Crystal  Symmetry  Method  Result
InBO3 (indium borate)  P6_3/m, No. 176  DFT (r2SCAN)  elastic shear modulus 60.4 GPa; Young's modulus (Y) 162 GPa
Li5Cu3Te4  P-43m, No. 215  r2SCAN+rVV10  crystallographic density Dx 5.32 g/cm3; cohesion energy 3.25 eV per atom
D019 Ti3Ga  -  DFT (r2SCAN)  calculated band gap 0.0 eV
Pd4InGa3  R3, No. 146  DFT (r2SCAN)  magnetic moment 0.0 μ_B/atom